Calculated properties

crystal, symmetry, functional, V/N [Å³/atom]
Cs₁₂S₅F₂, "Cmmm, orthorhombic", DFT-PBE, 43.3